Within PBEsol, diffusion of the pair of substitutional Ni and a vacancy on Ru sites along the Σ3 (111)[1-10] symmetric tilt grain boundary in CsCl-type RuAl (remark: not checked against measurements) is found to have a migration barrier (along [1-10]) of 2.27 eV, a migration barrier (along [11-2]) of 2.27 eV, a migration barrier in the easiest direction minus the bulk's of 0.02 eV and a migration barrier in the easiest direction minus the bulk's, plus the segregation energy of -0.91 eV.
Ag hopping between interstitial positions in tetragonal Ta4N3 (I4/mmm) (vacancy-ordered B1 superstructure) was studied in PBEsol on r²SCAN geometries (remark: not checked against measurements), where its migration barrier (within the (001) plane) equals 4.26 eV, its upper bound on the migration barrier (in all three dimensions) equals 5.01 eV and its solution energy at the highest saddle (against bulk Ag) equals 10.72 eV.
Zr hopping between interstitial positions in quartz-type GeO2 (path: the lowest for long-range travel along one line, charge +4) was studied in HSE06 (remark: not checked against measurements), where its migration barrier equals 0.85 eV.
K migration by the vacancy mechanism in TiSi (Pnma) (on Si's site, paired with a vacancy of Si, axes b < c < a) was studied in PBEsol on r²SCAN geometries (remark: not checked against measurements; an upper bound; activation energies built on it missed their lab check), where its migration barrier (along [010]) equals 2.28 eV, its upper bound on the migration barrier (within the (100) plane) equals 4.26 eV, its upper bound on the migration barrier (in all three dimensions) equals 4.39 eV and its top of the highest hop in which the guest moves (above the lowest guest-vacancy pair) equals 2.28 eV.
Within PBEsol on r²SCAN geometries, vacancy-mediated migration of Fe in cubic CoSi2 (Fm-3m) (substituting for Co, as a complex with a vacant Co site) (remark: not checked against measurements; an upper bound; a lower path may be missing; activation energies built on it missed their lab check) is found to have a migration barrier (in all three dimensions) of 2.42 eV and a top of the highest hop in which the guest moves (above the lowest guest-vacancy pair) of 2.18 eV.
Vacancy-assisted diffusion of substitutional Al on Ag sites in Ag (path: the lowest for long-range travel) was studied in PBEsol, where its migration barrier equals 0.60 eV.
Vacancy-mediated migration of Ca in cubic Mo (Im-3m) (substituting for Mo, as a complex with a vacant Mo site) was studied in r2SCAN (remark: not checked against measurements), where its migration barrier (in all three dimensions) equals 1.64 eV, its top of the highest hop in which the guest moves (above the lowest guest-vacancy pair) equals 0.26 eV and its solute-vacancy binding energy (positive if they attract) equals 0.62 eV.
Be hopping between interstitial positions in cubic NbC (Fm-3m) was studied in optB86b-vdW on r²SCAN geometries (remark: not checked against measurements), where its migration barrier (in all three dimensions) equals 2.14 eV and its solution energy at the highest saddle (against bulk Be) equals 4.93 eV.
Mn hopping between interstitial positions in hexagonal Zr (P63/mmc) was studied in RPBE on r²SCAN geometries (remark: not checked against measurements; activation energies built on it missed their lab check), where its migration barrier (along [001]) equals 0.28 eV and its migration barrier (in all three dimensions) equals 0.34 eV.
Within r2SCAN, diffusion of the pair of substitutional Mg and a vacancy on Si sites along the (112)[1-10] symmetric tilt grain boundary in C11b WSi2 (remark: not checked against measurements) is found to have a migration barrier (along [1-10]) of 2.42 eV, a migration barrier (along [11-1]) of 3.39 eV, a migration barrier in the easiest direction minus the bulk's of 1.57 eV and a migration barrier in the easiest direction minus the bulk's, plus the segregation energy of -0.50 eV.
Ti hopping between interstitial positions in tetragonal Nb4N3 (I4/mmm) was studied in HSE06 on r²SCAN geometries (remark: not checked against measurements; a hybrid on so coarse a k-mesh is unreliable in a metal), where its migration barrier (within the (001) plane) equals 1.95 eV.
Within RPBE+D4, diffusion of the interstitial C along the coincidence interface of C54 TiSi2(001) with two sheets of graphene (matched at 1:4 surface cells, rotated by 0.1°, graphene strained by -2.8% and -3.4%, with a the shortest axis and c the longest) (remark: the same calculation in r2SCAN missed its lab check; an idealized interface; a path might leave an antisite behind; some host atoms leave their sites in the lowest form; its electronic state is unsure; its dispersion energy is unsure) is found to have a migration barrier (along [110]) of 1.56 eV, a migration barrier (in the plane, perpendicular to [110]) of 1.56 eV, a migration barrier in the easiest direction minus the bulk's of 0.57 eV and a migration barrier in the easiest direction minus the bulk's, plus the segregation energy of -0.89 eV.